DFT results

Q: What does optB88-vdW//r2SCAN+rVV10 give for the reaction C6H11O* + H* → C6H12O at a full inhibitor layer of 3-hexyne (bound by hexyne + H* → C6H11*; 2.8 per nm²) on wurtzite CoO(0001) with 5.7 bridging OH per nm² (a model of native cobalt oxide) (slab cell with a surface area of 1.40 nm²) (remark: r2SCAN+rVV10 missed its lab check on layers' densities and losses; this method nearly closes the oxide's gap)?
A: The reaction energy to the adsorbed products is 1.33 eV, the energy change of reaction, with the gaseous product released from the surface is 2.27 eV and the gaseous product desorption energy is 0.94 eV.

Task: estimate the transition-state theory on HSE06-D3(BJ)//r2SCAN+rVV10 result for the reaction O-H* + Hf(NEtMe)4 → O-Hf(NEtMe)3* + HNEtMe (Hf(NEtMe)4 = tetrakis(ethylmethylamido)hafnium) at a full inhibitor layer of bis(dimethylamino)dimethylsilane (bound by SiMe2(NMe2)2 + H* → SiC4H12N* + C2H7N; 1.7 per nm²) on amorphous HfO2 with 6.7 OH per nm² (1.19 nm² cell, gas at 10 Pa) (remark: not checked against measurements; a surface atom is drawn up, over an unknown barrier; an unconfirmed saddle; one patch of a glass that a learned potential made; with estimated vibrations).
Answer: log10 of the net rate per site in s⁻¹ at 150 °C, ignoring competing reactions -14.2, log10 of the net rate per site in s⁻¹ at 250 °C, ignoring competing reactions -12.6 and log10 of the net rate per site in s⁻¹ at 350 °C, ignoring competing reactions -11.4

Task: estimate the r2SCAN+rVV10 result for HfCl4 adsorbed on a full inhibitor layer of aniline (bound by aniline + OH* → C6H6N* + H2O; 3.3 per nm²), less one molecule per cell, on (0001)-oriented hexagonal La₂O₃ with a hydroxyl-terminated surface carrying 10.0 OH sites per nm² (slab cell with a surface area of 1.20 nm²) (remark: the slab has a lower form; the surface has many forms, and lower ones may exist).
Answer: shortest chlorine–hydrogen distance, from the molecule to the surface 2.30 angstrom, minimum Hf(molecule)–C(inhibitor) distance 2.58 angstrom, minimum Hf(molecule)–N(inhibitor) distance 2.18 angstrom, height of the precursor's Hf relative to the undisturbed layer's topmost non-H atom -0.8 angstrom and Bader net charge of the adsorbate -0.22 e

Task: estimate the r2SCAN+rVV10 result for the reaction Ta(NtBu)(NMe2)3 → Ta(NtBu)(NMe2)2* + NMe2* (Ta(NtBu)(NMe2)3 = (tert-butylimido)tris(dimethylamido)tantalum) on bare (111) face of copper (slab cell with a surface area of 1.48 nm²) (remark: this method missed its lab check on barriers).
Answer: barrier height measured from the adsorbed state 0.64 eV and ΔE_TS (vs. separated reactants) -1.39 eV

Task: estimate the rev-vdW-DF2//r2SCAN+rVV10 result for the reaction Si(nPr)(OMe)3 → Si(nPr)(OMe)2* + OMe* (Si(nPr)(OMe)3 = trimethoxy(propyl)silane) on bare Co(0001) (1.47 nm² cell) (remark: r2SCAN+rVV10 missed its lab check on barriers; a higher saddle may lie on the way; a lower path may exist).
Answer: barrier height measured from the adsorbed state 0.93 eV and ΔE_TS (vs. separated reactants) -0.24 eV

Task: estimate the transition-state theory on optB88-vdW//r2SCAN+rVV10 result for the reaction [C4H9S]* + Si(OH)(OtBu)3 → OH* + [C4H9S]Si(OtBu)3 (Si(OH)(OtBu)3 = tris(tert-butoxy)(hydroxy)silane) at a full inhibitor layer of butanethiol (bound by BuSH → C4H9S* + ½ H2; 5.7 per nm²), less one molecule per cell, on bare (0001) face of ruthenium (in-plane cell area 1.57 nm², pressure of the gas 10 Pa) (remark: not checked against measurements; a surface atom is drawn up, over an unknown barrier; an inhibitor lifts off the surface, over an unknown barrier; from a constrained structure, not a true saddle; with estimated vibrations).
Answer: log10 k_fwd (k_fwd in s⁻¹, adsorbed reactant) at 250 °C -51.7

Q: What does transition-state theory on ωB97M-V//r2SCAN+rVV10 give for the reaction Ru(PhEt)(Et-chd) → Ru(PhEt)* + Et-chd (Ru(PhEt)(Et-chd) = (1-ethyl-1,4-cyclohexadiene)(ethylbenzene)ruthenium) on amorphous SiO₂ with 4.1 Si-CH₃ groups/nm² (in-plane cell area 1.45 nm², pressure of the gas 10 Pa) (remark: r2SCAN+rVV10 missed its lab check on sticking probabilities; a lower path may exist; an upper limit; from a constrained structure, not a true saddle; may include the release of crowding strain; one patch of a glass that a learned potential made; the slab may have a lower form; with estimated vibrations)?
A: The E_a(from adsorbed state, 250 °C) in the Arrhenius rate law is 2.81 eV, the log10 k_fwd (k_fwd in s⁻¹, adsorbed reactant) at 250 °C is -16.6 and the log10 γ (γ = reaction probability per collision) at 250 °C is -27.8.

Task: estimate the transition-state theory on optB88-vdW//r2SCAN+rVV10 result for tetrakis(dimethylamido)hafnium adsorbed on a full inhibitor layer of (dimethylamino)trimethylsilane (bound by SiMe3(NMe2) → SiC5H14N* + ½ H2; 1.9 per nm²), less one molecule per cell, on bare (111) face of iridium (slab cell with a surface area of 1.59 nm²) (remark: not checked against measurements; with estimated vibrations).
Answer: activation energy of non-dissociative desorption at 250 °C (Arrhenius) 2.60 eV, decadic logarithm of the molecular desorption rate constant in s⁻¹ at 150 °C -6.5, decadic logarithm of the molecular desorption rate constant in s⁻¹ at 250 °C -0.6 and decadic logarithm of the molecular desorption rate constant in s⁻¹ at 350 °C 3.4

Q: What does transition-state theory on optB88-vdW//r2SCAN+rVV10 give for the reaction O-H* + Hf(NMe2)4 → O-Hf(NMe2)3* + HNMe2 (Hf(NMe2)4 = tetrakis(dimethylamido)hafnium) at a full inhibitor layer of 3-hexyne (bound by hexyne + H* → C6H11*; 3.1 per nm²), less one molecule per cell, on TiN(111), with a full layer of O in the places of the next N, and H on one O in three (1.62 nm² cell, gas at 10 Pa) (remark: not checked against measurements; from a constrained structure, not a true saddle; other bonds change too; with estimated vibrations)?
A: The common logarithm of the rate coefficient for the reverse process (per second) at 250 °C is 9.5.

Q: What does optB88-vdW//r2SCAN+rVV10 give for the reaction Hf(MeCp)2Me(OMe) → Hf(MeCp)2(OMe)* + Me* (Hf(MeCp)2Me(OMe) = methoxo(methyl)bis(methylcyclopentadienyl)hafnium) on bare NiAl(110) (0.92 nm² cell) (remark: not checked against measurements)?
A: The reaction energy before product desorption, relative to the separated reactants, with the surface annealed is -0.95 eV.

Task: estimate the optB88-vdW//r2SCAN+rVV10 result for the reaction Hf(NMe2)4 → C8H23HfN4* + H* (by C-H scission; Hf(NMe2)4 = tetrakis(dimethylamido)hafnium) at a full inhibitor layer of phenol (bound by phenol → C6H5O* + ½ H2; 2.7 per nm²), less one molecule per cell, on bare (110) face of tungsten (slab cell with a surface area of 1.48 nm²) (remark: not checked against measurements).
Answer: energy change of reaction from isolated reactants to adsorbed products -1.33 eV

Task: estimate the transition-state theory on rev-vdW-DF2//r2SCAN+rVV10 result for the reaction O-[C3H9Si]* + MoCl5 → O-MoCl4* + [C3H9Si]Cl at a full inhibitor layer of (dimethylamino)trimethylsilane (bound by SiMe3(NMe2) + H* → SiC3H9* + C2H7N; 2.7 per nm²) on a-MoO₃ surface (4.1 OH nm⁻²) representing the native oxide of molybdenum (in-plane cell area 1.46 nm², pressure of the gas 10 Pa) (remark: not checked against measurements; an unconfirmed saddle; one patch of a glass that a learned potential made; with estimated vibrations).
Answer: log10 of the net rate per site in s⁻¹ at 250 °C, ignoring competing reactions -22.4, log10 of the net rate per site in s⁻¹ at 400 °C, ignoring competing reactions -17.5 and log10 of the net rate per site in s⁻¹ at 550 °C, ignoring competing reactions -14.4

Q: What does transition-state theory on HSE06-D3(BJ)//r2SCAN+rVV10 give for the reaction Mo(NMe2)3* + H2 → MoH(NMe2)2* + HNMe2 on β-Si3N4(0001) with 6.0 OH and 6.0 NH per nm², carrying the product of O-H* + Mo(NMe2)4 → O-Mo(NMe2)3* + HNMe2 (in-plane cell area 1.50 nm², pressure of the gas 10 Pa) (remark: not checked against measurements; a bond of the adsorbed molecule is much longer than in the gas; the precursor's own reaction is doubtful; the slab has a lower form)?
A: The E_a(from adsorbed state, 250 °C) in the Arrhenius rate law is 0.89 eV and the log10 k_fwd (k_fwd in s⁻¹, adsorbed reactant) at 250 °C is 4.9.

Task: estimate the transition-state theory on rev-vdW-DF2//r2SCAN+rVV10 result for WCl5 adsorbed on a full inhibitor layer of acetylacetone (enol) (bound by Hacac + OH* → C5H7O2* + H2O; 3.6 per nm²), less one molecule per cell, on a-Al₂O₃ with a surface OH coverage of 7.2 per nm² (in-plane cell area 1.11 nm², pressure of the gas 10 Pa) (remark: not checked against measurements; one patch of a glass that a learned potential made; the slab has a lower form; with estimated vibrations).
Answer: log10 θ_mol,eq (fractional, non-reactive) at 400 °C -6.8

Q: What does transition-state theory on rev-vdW-DF2//r2SCAN+rVV10 (no better than guessing on published processes) give for the initial uptake of (cyclopentadienyl)tris(dimethylamido)hafnium with no inhibitor on pristine Cu(100) compared to a-SiO₂ with a surface OH density of 4.1 per nm² (precursor pressure of 10 Pa) (remark: this method missed its lab check on sticking probabilities; first steps on ideal surfaces, not a film's selectivity; one patch of a glass that a learned potential made; the limits are for a further step that takes 1 s or no time; the slab has a lower form; this approach missed its lab check on selectivity; uptake on Cu(100) may be too high)?
A: The lower limit of log10 r_uptake(Cu(100)) − log10 r_uptake(SiO₂) at 350 °C is -8.0 and the upper bound of log_10(r_Cu(100)/r_SiO₂), r = uptake rate, at 350 °C is -5.8.

Q: What does optB88-vdW//r2SCAN+rVV10 give for the reaction Mo(C6H6)(C6H6·H)* + H2 → MoH(C6H6)(C6H6·H)* + H* (with that H on an atom that held the fragment) on amorphous Ta2O5 with 4.7 OH per nm², carrying the product of O-H* + Mo(C6H6)2 → O-Mo(C6H6)(C6H6·H)* (1.27 nm² cell) (remark: not checked against measurements; a lower path may exist; one patch of a glass that a learned potential made; the slab has a lower form)?
A: The barrier height measured from the adsorbed state is 1.24 eV and the ΔE_TS (vs. separated reactants) is 1.14 eV.

Q: What does ωB97M-V//r2SCAN+rVV10 give for the reaction Si-H* + Hf(NEtMe)4 → Si-NEtMe* + HfH(NEtMe)3 (Hf(NEtMe)4 = tetrakis(ethylmethylamido)hafnium) on 2×1 reconstruction of the Si₀.₅Ge₀.₅ (100) surface terminated with one hydrogen per dimerized atom (slab cell with a surface area of 1.22 nm²) (remark: not checked against measurements; one random arrangement of the alloy)?
A: The energy change of reaction from isolated reactants to adsorbed products is -0.77 eV, the ΔE_r for non-interacting reactants going to non-interacting products is 0.23 eV and the gaseous product desorption energy is 1.00 eV.

Task: estimate the r2SCAN+rVV10 result for the reaction AlCl3 → AlCl* + Cl* + Cl* at a full inhibitor layer of aniline (bound by aniline → C6H6N* + ½ H2; 2.6 per nm²), less one molecule per cell, on bare (110) face of molybdenum (slab cell with a surface area of 1.54 nm²) (remark: not checked against measurements).
Answer: ΔE_TS (vs. separated reactants) -2.92 eV, barrier height measured from the adsorbed state 0.39 eV and energy change of reaction from isolated reactants to adsorbed products -3.14 eV

Q: What does r2SCAN+rVV10 give for the reaction C4H7O* → C4H6O + H* at a full inhibitor layer of butanal (bound by butanal → C4H7O* + ½ H2; 5.4 per nm²) on bare (111) face of platinum (slab cell with a surface area of 1.67 nm²) (remark: the reference surface relaxed to a lower form)?
A: The d_TS(C–H) of the bond cleaved in the reaction is 1.51 angstrom, the d_TS(C–Pt) of the bond cleaved in the reaction is 1.97 angstrom, the lower limit on the imaginary-mode wavenumber at the TS is 942 cm⁻¹ and the E_a(with ZPE) − E_a(without ZPE) is -0.17 eV.

Q: What does transition-state theory on optB88-vdW//r2SCAN+rVV10 give for tricarbonyl(trimethylenemethane)ruthenium adsorbed on a full inhibitor layer of (dimethylamino)trimethylsilane (bound by SiMe3(NMe2) + H* → SiC3H9* + C2H7N; 3.4 per nm²) on Si(100)-2×1 fully covered by H–Si–Si–OH dimers with the same orientation along the row (slab cell with a surface area of 1.18 nm²) (remark: not checked against measurements; with estimated vibrations)?
A: The decadic logarithm of the molecular desorption rate constant in s⁻¹ at 150 °C is 12.4.

Task: estimate the transition-state theory on r2SCAN+rVV10 (no better than guessing on published processes) result for the initial uptake of Ge2H6 with no inhibitor on clean p(2×2)-reconstructed Ge(100) surface with asymmetric dimers compared with amorphous SiO₂ bearing 4.1 OH groups per nm² (precursor pressure of 10 Pa) (remark: this method missed its lab check on sticking probabilities; first steps on ideal surfaces, not a film's selectivity; one patch of a glass that a learned potential made; the slab has a lower form; this approach missed its lab check on selectivity; uptake on bare Ge is rough).
Answer: log10[r_uptake(bare Ge)/r_uptake(SiO₂)] at 400 °C 9.5 and log10[r_uptake(bare Ge)/r_uptake(SiO₂)] at 500 °C 8.2

Q: What does transition-state theory on ωB97M-V//r2SCAN+rVV10 (no better than guessing on published processes) give for the initial uptake of tetrakis(dimethylamido)hafnium with no inhibitor on Ge(100)-(2×1), with one H on each dimer atom versus amorphous HfO2 with 6.7 OH per nm² (precursor at 10 Pa) (remark: r2SCAN+rVV10 missed its lab check on sticking probabilities; first steps on ideal surfaces, not a film's selectivity; one patch of a glass that a learned potential made; this approach missed its lab check on selectivity)?
A: The log10 uptake selectivity (rate on H-terminated Ge over rate on HfO₂) at 150 °C is -4.3, the log10 uptake selectivity (rate on H-terminated Ge over rate on HfO₂) at 250 °C is -4.7 and the log10 uptake selectivity (rate on H-terminated Ge over rate on HfO₂) at 350 °C is -5.0.

Task: estimate the transition-state theory on optB88-vdW//r2SCAN+rVV10 result for the reaction RuO3(OH)* + H2 → RuHO2(OH)2* on disordered RuO2 layer on Ru(0001), with 3.8 OH per nm² (a model of ruthenium's native oxide), carrying the product of O-H* + RuO4 → O-RuO3(OH)* (1.57 nm² cell, gas at 10 Pa) (remark: not checked against measurements; its electronic state is in doubt; one patch of a glass that a learned potential made; the reference surface relaxed to a lower form; the surface rearranged as it relaxed; with estimated vibrations).
Answer: log10 k_fwd (k_fwd in s⁻¹, adsorbed reactant) at 250 °C 3.3

Task: estimate the r2SCAN+rVV10 result for bis(ethylcyclopentadienyl)ruthenium adsorbed on a full inhibitor layer of (dimethylamino)trimethylsilane (bound by SiMe3(NMe2) → SiC4H12N* + CH3*; 1.1 per nm²) on bare WC(0001), ending in W (0.88 nm² cell) (remark: crowded by its periodic images).
Answer: min. d(H···H) between adsorbate and inhibitor 2.01 angstrom, height of the precursor's Ru relative to the undisturbed layer's topmost non-H atom 2.8 angstrom and Bader net charge of the adsorbate -0.05 e